Simulation summary

Si₃GeS₄Se₄ in P1, triclinic by LDA → enthalpy of mixing ΔH_mix from the P21/c end members SiSSe and GeSSe 0.673 meV atom⁻¹
In₃BAsSb₃ in Pm, monoclinic by HSE06 → formation energy per atom 0.1 eV per atom
Ti6CSb2 in P-62m by PBEsol (remark: without LO-TO splitting) → highest phonon wavenumber at q = 0 (without LO–TO splitting) 494 1/cm
Mg₂Cd₂SeS₃ in P1, triclinic by optPBE-vdW → formation energy per atom -1.1 eV per atom
WPt3 in P4/mmm by LDA → average DOS within approximately ±0.2 eV of the Fermi level 0.654 states/eV per atom, average Fermi velocity 6.047 10⁵ m/s
ordered Hf₀.₅Zr₁.₅Pd in P4mm, tetragonal by optB86b-vdW → average DOS within approximately ±0.4 eV of the Fermi level 0.730 states/eV per atom
ordered Na₂Se₀.₅S₀.₅ in P4/mmm, tetragonal, superlattice period 1 + 1 by GW (G0W0 from LDA) → calculated bandgap energy 3.4 eV
MnFe₃Au₂C₂ in Pm, monoclinic by rev-vdW-DF2 → calculated bandgap energy 0.0 eV
Sc₅C₃N in P6₃mc, hexagonal by PET-MAD-S 1.6 (machine-learned potential) → bulk modulus K 117 GPa
In2Sc3P5 in C2/m by r2SCAN → atomic volume 20 A^3/atom
Pb₂SnSTe₂ in Imm2, orthorhombic by PBEsol (remark: doubtful: it relaxed to a cell whose proportions differ from the given one's by over 8%) → atomic volume 30 A^3/atom
Rb₂NaAgTiSe₄ in C222, orthorhombic by PET-MAD-S 1.6+D3(BJ) (machine-learned potential) → formation energy per atom -1.2 eV per atom